Within r2SCAN ΔSCF on r2SCAN+rVV10 geometries, a C atom (bonded to H and 2 C, and to Hf of the surface) of intact adsorbed MgCp2 on surface-fluorinated (-111)-oriented monoclinic HfO2 (fluorine areal density 18.3 nm⁻²) (adsorbate coverage of 0.76 per nm²) (remark: its lab check passed, but had no case like this; the surface is metastable, as it has a lower form; partly dissociated, with a bond stretched by over 18%; a bond of the surface opens) is found to have a C 1s BE (vs. E_vac of the adsorbate-free surface, one-point calibration to experiment) of 291.23 eV.

a silicon dangling bond back-bonded to three silicon atoms near the interface of HfSiO4 with Si(001) (0.5 Å into the Si from interface 2, the lower (001) face of Si against HfSiO4, total charge 0, reaction: Si-H + H′2 → Si-H′ + HH′) was studied in r2SCAN+rVV10 (remark: one path at one site in one model; the same calculation in HSE06 missed its lab check), where its initial-state energy E_IS referenced to the isolated neutral passivated dangling bond and H2(g) equals 0.06 eV, its energy of the transition state with respect to a lone neutral passivated site and a free H2 molecule equals 2.49 eV and its E_final − [E(isolated neutral passivated site) + E(H2, gas)] equals 0.05 eV.

Within harmonic transition-state theory on RPBE//rev-vdW-DF2, CH3OH* → CH3O* + H* on Cp-precovered Rh(211) (1.7 Cp/nm²) (surface cell area 1.78 nm²) (remark: the search may have missed a lower arrangement of the layer) is found to have a lg(k_fwd/s⁻¹) at 200 °C of 7.9, a lg(k_fwd/s⁻¹) at 300 °C of 8.8, a lg(k_fwd/s⁻¹) at 400 °C of 9.4 and a log10 of the reverse rate constant in s⁻¹ at 300 °C, per site at unit coverages of 3.2.

An O atom (neighbours Ga at 1.83 Å (which has 5 O), Ga at 1.86 Å (4 O), Ga at 1.92 Å (4 O); 2.37 Å from the defect) at an O vacancy holding one H (charge -1; as H on metal; the missing O was bonded to 2 Ga and 1 Zn; nearest metals Ga at 1.4 Å, Ga at 1.8 Å, Zn at 2.8 Å, Ga at 3.2 Å and Ga at 3.3 Å) in gallium zinc oxide (amorphous, 5 Ga per 1 Zn) was studied in HSE06 on r2SCAN geometries (remark: such values missed their lab check; a learned potential made the glass; metals trap two of the electrons), where its ¹⁷O quadrupolar coupling constant C_Q equals 5.55 MHz and its η_Q equals 0.28.

gaseous WCp(NO) (name: (cyclopentadienyl)(nitrosyl)tungsten) was studied in G0W0@ωB97X-D3(BJ)//ωB97X-D3(BJ) (remark: not checked against measurements; a ground state's spin is unsure; spin-contaminated), where its E_B of occupied level 13 (numbered from the HOMO, degenerate levels grouped) equals 14.2 eV, its E_B of occupied level 14 (numbered from the HOMO, degenerate levels grouped) equals 14.3 eV, its E_B of occupied level 15 (numbered from the HOMO, degenerate levels grouped) equals 14.3 eV, its E_B of occupied level 16 (numbered from the HOMO, degenerate levels grouped) equals 15.2 eV, its E_B of occupied level 17 (numbered from the HOMO, degenerate levels grouped) equals 18.2 eV and its E_B of occupied level 18 (numbered from the HOMO, degenerate levels grouped) equals 18.6 eV.

The etch step (*Si)3CH + F(g) → (*Si)3C• + HF(g) (F• taking H) on H-terminated 4H-SiC(000-1), one H per top C atom (0.98 nm² surface cell) was studied in HSE06-D3(BJ)//r2SCAN+rVV10 (remark: not checked against measurements; on the hexagonally stacked one of this polytype's two terraces), where its reaction energy from the separated reactants to the separated products equals -1.49 eV, its E(adsorbed products) − E(separated reactants) equals -1.91 eV and its reaction energy of the product desorption step equals 0.41 eV.

An O atom (neighbours In at 2.06 Å (which has 5 O), In at 2.10 Å (5 O), In at 2.15 Å (6 O)) in amorphous In-Zn oxide (In:Zn = 5:1) (defect-free, quenched sample 3, 1 eV broadening, energy scale calibrated to ZnO's measured peak) was studied in r2SCAN with a full core hole (remark: not checked against measurements; a learned potential made the glass), where its oxygen K-edge photoabsorption cross section at peak 1 of 3 equals 0.83 Mb, its O K-edge absorption cross section at the 2nd of 3 peaks equals 0.77 Mb and its maximum cross-section of the 3rd of 3 peaks in the O K-edge absorption spectrum equals 0.69 Mb.

A Zn atom (bonded to 4 O; 2.69 Å from the defect) at interstitial H (charge -1; as a hydroxyl; nearest metals Zn at 2.4 Å, Zn at 2.5 Å, Ga at 2.6 Å, Ga at 2.7 Å and Zn at 2.7 Å) in gallium zinc oxide (amorphous, 1 Ga per 1 Zn) was studied in HSE06 on r2SCAN geometries (remark: such values missed their lab check; a learned potential made the glass; metals trap two of the electrons; includes a lasting rearrangement of the glass; the sign means little, as η is near 1), where its ⁶⁷Zn NQCC (C_Q) equals 20.4 MHz.

Within HSE06-D3(BJ)//r2SCAN+rVV10, the reaction Al* + 3 F* + HCl(g) → Al vacancy + AlF2Cl(g) + HF(g) at a top Al atom (originally bonded to 3 F and 3 O) on fluorinated α-Al2O3(0001) with 10.2 F/nm² (surface: rebuilt, cell area: 1.37 nm²) (remark: r2SCAN+rVV10 missed its lab check on which materials etch; the surface has many rebuilt forms, and lower ones may exist) is found to have a ΔE_overall per atom removed of 4.72 eV.

Within r2SCAN+rVV10, the band of the umbrella of CH3 bonded to Si (3 modes per cell) at the reacting site after the step SiMe3(NMe2) → SiMe3* + NMe2* on Ru(0001)-(2×2)-O (hcp hollow, 1/4 ML) (cell area 1.0 nm²) (remark: not checked against measurements; the product may have lower forms) is found to have an IR intensity per cell with the field normal to the surface of 5.0 km/mol.

Within RPBE, an ordered alloy with Ga on 1 of 16 Ge sites in Ge [Fd-3m] (neutral Ge15Ga cell of symmetry F-43m, in shear on (111) along [11-2], other stresses relaxed) is found to have a true (Cauchy) shear stress when sheared by 1.4% of 0.39 GPa, a true (Cauchy) shear stress when sheared by 3.5% of 0.99 GPa, a true (Cauchy) shear stress when sheared by 7% of 1.92 GPa, a true (Cauchy) shear stress when sheared by 10.5% of 2.80 GPa, a true (Cauchy) shear stress when sheared by 14% of 3.57 GPa and a true (Cauchy) shear stress when sheared by 17.5% of 4.17 GPa.

Within r2SCAN+rVV10, a shorted capacitor of (0001)-oriented wurtzite-type GaN with (001)-oriented, LaO-terminated LaNiO3 electrodes (8 cation planes thick, cubic perovskite LaNiO3 strained to fit the film, single domain, at the interface that the polarization points away from) (remark: not checked against measurements; an electrode reconstructed; an interface reacted) is found to have an interface distance d from the film's terminal cations to the electrode's first atomic layer of 2.61 Å, an electrode rumpling (first atomic layer) of 2.66 Å, a Bader charge per unit area of the electrode half nearer the interface of 1.24 e/nm², an average net charge on the film's outermost nitrogen atoms from Bader analysis of -1.38 e and a maximum N–cation rumpling at the film's termination (positive for N outward) of 2.15 Å.

The etch step (*C)3CH + H2O(g) → (*C)2CH(OH) + *CH (H2O breaking the C-C back bond) on diamond(111) bearing one H atom on each of its top C atoms (0.88 nm² surface cell) was studied in transition-state theory on r2SCAN+rVV10 (remark: this method missed its lab check on barriers), where its common logarithm of the rate in s⁻¹ per empty site for crossing the barrier from the gas at 1 Torr and 25 °C equals -103.7, its common logarithm of the rate in s⁻¹ per empty site for crossing the barrier from the gas at 1 Torr and 250 °C equals -57.9, its common logarithm of the rate in s⁻¹ per empty site for crossing the barrier from the gas at 1 Torr and 600 °C equals -33.4 and its log10(k/s⁻¹) for barrier crossing from the adsorbed state at 25 °C equals -98.5.

Gold at an interstitial site (Au(i)) in cubic BN (at the lowest point of the migration energy curve) was studied in PBEsol (remark: not checked against measurements), where its relaxation volume in charge state +1 with the Fermi level at the valence band maximum equals 24.0 Å^3 and its relaxation volume (charge state +1, electron reservoir at the CBM) equals 24.4 Å^3.

An aluminum atom occupying a gallium lattice site next to a gallium vacancy defect (Al(Ga)–Vac(Ga)) in wurtzite GaN (charge -3, C1 symmetry, local vibrational mode: the highest of 5 found about its light atoms, mainly a stretch of N-Al) was studied in r2SCAN, where its squared amplitude of the normalised mass-weighted eigenvector on one N atom at a distance of 1.79 Å from the defect Al equals 0.74 and its fraction of the mode's kinetic energy localized on the defect's Al atom equals 0.19.

Within HISS, a molybdenum atom occupying a tin lattice site (Mo(Sn)) in rutile O2Sn [P4_2/mnm, tetragonal] (overall spin moment 0 μB when the defect charge is +2, 1 μB when it is +1) (remark: this method missed its lab check) is found to have an ε(+1/+2) − E_v of 1.48 eV and an E_c − ε(+1/+2) of 2.57 eV.

The band of the O-H stretch of weakly hydrogen-bonded OH bonded to Si (the higher in wavenumber of 2 such; 2 modes per cell) at the reacting site before the step O-H* + RuCp2 → O-Ru(C5H5)* + CpH on α-cristobalite SiO2(101) surface with 4.9 single silanol groups per nm² (cell area 1.6 nm²) was studied in rev-vdW-DF2, where its mean bond length ⟨r⟩ of the stretching bonds equals 0.976 Å.

Within a mean-field microkinetic model on rev-vdW-DF2 (worse than guessing on published processes), Ni(EtCp)2/Si3H8 thermal ALD of NiSi2 on Si-terminated NiSi2(111) (doses: 10 Pa for 2 s then 100 Pa for 10 s, with 5 s purges) (remark: this model missed its lab check; growth from the precursor alone may be false; the model has no sink for the precursor's carbon, so any that stays limits growth; no sign that the precursor is stable; saturation is unsure, as dense layers rebuild the surface) is found to have an ALD window upper limit (scan range 50–400 °C) of 200 °C.

Within r2SCAN+rVV10, α-PbO2-type TiO2 with 1 Y for Ti and 1 P for Ti in 16 formula units (lowest arrangement found, stress-free) (remark: this method missed its lab check; the rutile cell can't hold a distortion that may lower it; the α-PbO2-type cell is partly reconstructed; these methods wrongly put other TiO2 phases below rutile; the α-PbO2-type cell's phonons weren't tested) is found to have a ΔE vs. rutile of -54.2 meV per formula unit.

Within HSE06 ΔSCF on r2SCAN+rVV10 geometries, a Si atom (in Cl5Si2; bonded to 2 Cl and Si, and to O of the surface) of the adsorbed product of the step O-H* + Si2Cl6 → O-Si(SiCl3)Cl2* + HCl (SiCl3 = trichlorosilyl) on hydroxylated anatase TiO2(001) surface (4.7 terminal OH/nm²) (adsorbate coverage of 0.78 per nm²) (remark: its lab check passed, but had no case like this; the real surface's full reconstruction is left out; the product may have lower forms) is found to have a Si 2p3/2 BE (vs. E_vac of the adsorbate-free surface, one-point calibration to experiment) of 107.89 eV.

A fluorine atom occupying an oxygen lattice site next to a titanium atom occupying a zirconium lattice site (F(O)–Ti(Zr)) in monoclinic O2Zr [P2_1/c, monoclinic] (charge -1, spin 1, on the O site with 3 Zr at a mean 2.09 Å, about C1 symmetry, nucleus: O with 3 Zr at 2.12 to 2.20 Å and 1 Ti at 2.24 Å, 2.24 Å from the atom with the most spin) was studied in r2SCAN on HSE06 geometries (remark: in a test radical the isotropic part was over 25% off the all-electron value), where its isotropic ¹⁷O HFCC equals 0.44 MHz and its anisotropic ¹⁷O hyperfine coupling constant b (A∥ = a + 2b) equals -0.93 MHz.

Within r2SCAN, an O atom (bonded to 4 In; 3.79 Å from the defect) at interstitial H (charge -1; as a hydroxyl; nearest metals Ga at 2.4 Å, In at 2.6 Å, In at 2.7 Å, In at 2.7 Å and In at 3.2 Å) in amorphous In-Ga-Zn oxide (In:Ga:Zn = 10:1:1) (remark: such values missed their lab check; a learned potential made the glass; metals trap two of the electrons, and in HSE06 such forms are almost never as stable as charge +1; includes a lasting rearrangement of the glass) is found to have a ¹⁷O quadrupolar coupling constant C_Q of 1.32 MHz and a η_Q of 0.38.

An O atom (bonded to 3 In at 2.12 to 2.17 Å) in In2O3 with an amorphous structure (quenched structure 6, no defects) was studied in HSE06 on r2SCAN geometries (remark: such values missed their lab check; a learned potential made the glass), where its ¹⁷O quadrupolar coupling constant C_Q equals 5.12 MHz.

An O atom (bonded to 3 In; 2.99 Å from the defect) at an O vacancy with one H 3.5 Å away (charge -1; as H on metal; the missing O was bonded to 2 In and 1 Ga; the metals nearest to the vacant site are In at 1.7 Å, In at 1.8 Å, In at 2.1 Å, In at 3.0 Å and In at 3.6 Å) in non-crystalline In–Ga–Zn oxide with [In]:[Ga]:[Zn] = 4:1:1 was studied in HSE06 on r2SCAN geometries (remark: such values missed their lab check; a learned potential made the glass; it may ionize in a larger cell; metals trap two of the electrons, and in HSE06 such forms are almost never as stable as charge +1), where its ¹⁷O quadrupolar coupling constant C_Q equals 5.91 MHz.